cubic magnesium zirconium carbide MgZr3C [Pm-3m, #221] was studied in PBEsol, where its bulk modulus B equals 127 GPa.
Within PBEsol, ScGaAlN3 [I4mm] is found to have a bulk modulus B of 224 GPa.
In2PAs [P21/m] was studied in PET-OMAD-S (machine-learned potential), where its bulk modulus B equals 52 GPa.
monoclinic Au2AgPdIn2 intermetallic [C2, #5] was studied in r2SCAN (remark: doubtful: the cells may differ in a second way, such as a distortion that only some of them made, so their differences needn't come from the stated change), where its bulk modulus B equals 109 GPa.
Within HSEsol, trigonal strontium magnesium copper silicide SrMgCu2Si2 [P-3m1, #164] is found to have a bulk modulus B of 76 GPa.
Within PET-MAD-S 1.6 (machine-learned potential), rhombohedral Cd3Hg2S4Te [R3m, #160] is found to have a bulk modulus B of 53 GPa.
Nb2TaIr [P42/mmc] was studied in PBEsol, where its bulk modulus B equals 247 GPa.
Within PBEsol, Zr2Ta2Cu [I4/mmm] is found to have a bulk modulus B of 141 GPa.
hexagonal Ru5Ir intermetallic [P-62m, #189] was studied in PET-MAD-S 1.6 (machine-learned potential), where its bulk modulus B equals 267 GPa.
ZrRuN [P4/nmm] was studied in HSE06, where its bulk modulus B equals 272 GPa.
Within PET-OMAD-S (machine-learned potential), Ti2AgPdGa2 [P-6m2] is found to have a bulk modulus B of 130 GPa.
Within PET-OMat-S (machine-learned potential), orthorhombic Cu2HgGeS2Te2 [Fmm2, #42] is found to have a bulk modulus B of 52 GPa.
Na2HgSiS3Te [Cm] was studied in PBEsol, where its bulk modulus B equals 31 GPa.
YMn2Pb2 [I4/mmm] was studied in PET-OMat-S (machine-learned potential) (remark: not the ground state), where its bulk modulus B equals 47 GPa.
Within PET-MAD-S 1.6 (machine-learned potential), In5P2AsSb2 [I-4m2] is found to have a bulk modulus B of 54 GPa.
Sc2HfInC [P4/mmm] was studied in PET-OMAD-S (machine-learned potential), where its bulk modulus B equals 112 GPa.